Calculated properties

Compound; Symmetry; System; Method; Tensile surface stress averaged over directions [N/m]
ordered Mg0.5Zn1.5Ga (100); Immm, orthorhombic; terminated by MgZn3Ga2 over MgZn3Ga2; r²SCAN; 1.6
V2PdPt3; Pmm2; (110) surface, ending in V2PdPt3 over V2PdPt3; r²SCAN; 1.9
CaPtAl; Pnma; (100) surface, ending in Ca over Al; r²SCAN; 1.9
C28H26Mn2N4O10 (011); P-1, triclinic; terminated by H (out of CH) over 2 H (out of C3H3O), 2 H, half a plane of C, C3HO (out of C3H3O), H, C (out of CH) and CHNO; r2SCAN+rVV10; 0.2
C20H26O16Zn2 (001); P-1, triclinic; terminated by 2 H over O; r2SCAN+rVV10; 0.1
Ag2BaS4V (001); I222, orthorhombic; terminated by Ag over 2 S; r²SCAN; 0.8
B2Ni3Zn (001); C2/m, monoclinic; terminated by Zn over Ni; r²SCAN; 1.4
Sn4Sr (150); Cmcm, orthorhombic; terminated by SrSn over 6 Sn; r²SCAN; 0.4